First-principles data

[r2SCAN+rVV10] monoclinic ScIn15Sb16 (#8): volume = 34.8 Å3/atom
[r2SCAN] BaPbSi2O6 (Cmcm), (010) surface: IP = 4.58 eV